Calculated properties

Ru2USi2 in I4/mmm / r2SCAN (remark: not the ground state) / density of states within about 0.2 eV of the Fermi level 0.520 states/eV per atom / spin polarisation near the Fermi level 13.05 % / largest spin moment on one atom 2.257 μB; vs experiment: ordered moment = 0.03 μB (for U, approximate saturation moment)
MnNi2Ga3 in P4/mmm, (110) surface, 5.8 Å film / PBEsol / work function 4.8 eV
Al4AgNi3 in R3m, (11-20) facet, 5.4 Å thick film / PBEsol / calculated band gap 0.0 eV
2H-AlP, (11-20) facet, 7.7 Å thick film / revTPSS (remark: doubtful: it includes the strain energy of another functional's geometry) / surface energy 0.8 J/m2
CrMoW in P3m1 / r2SCAN / density of states within about 0.4 eV of the Fermi level 0.528 states/eV per atom
ZnCoRhMn in F-43m, neutral point defect Co_Zn, calculated in a cell of 32 atoms / r²SCAN+rVV10 / density of states within about 0.4 eV of the Fermi level 0.903 states/eV per atom / spin polarisation near the Fermi level -26.27 % / net spin moment of the cell 44.65 μB / largest spin moment on one atom 3.697 μB
Nb5Ta7 in Cmmm, point defect Cr_Nb (site 3 of 3), 1 out of 10 / PBEsol / density of states within about 0.4 eV of the Fermi level 1.320 states/eV per atom
Ag5AuY6 in P2/m, point defect Ca_Y (14-fold site), 1 out of 12 / r²SCAN+SOC (remark: doubtful: it includes the strain energy of another functional's geometry) / substitution energy 0.1 eV
TaSnS4 in P21/m, Sb substituting for Ta, 1 in 4 / PBEsol / density of states within about 0.4 eV of the Fermi level 0.262 states/eV per atom
Ti2Zr2Ca3BaO12 in R3m / LAK / hole mass (harmonic mean over directions) 1.484 m_e
Bi2Ba5O2 in P4/mmm, neutral point defect V_Ba (14-fold site), relative to the pure elements, supercell of 36 atoms / SevenNet-l3i5 (machine-learned potential) / defect formation energy 2.6 eV
CoNb4As in P4/mcc, (101) facet, 7.8 Å thick film / HSE06 (remark: doubtful: it includes the strain energy of another functional's geometry) / surface energy 2.3 J/m2
CoRhHfSc in F-43m, (110) facet, 11.2 Å thick film / HSE06 / density of states within about 0.2 eV of the Fermi level 0.416 states/eV per atom / spin polarisation near the Fermi level 12.00 % / largest spin moment on one atom 1.738 μB
Sn3CuBa in I4mm / PBEsol / lowest optical phonon at the zone centre (negative if imaginary) 66.44 cm⁻¹
TiHfWS6 in P312 / HSE06 / density of states within about 0.4 eV of the Fermi level 0.141 states/eV per atom / spin polarisation near the Fermi level 82.88 % / largest spin moment on one atom 1.373 μB
Ag2Pt3 in P1, point defect Pb_Ag (site 3 of 4), 1 out of 12 / r2SCAN / substitution energy -0.2 eV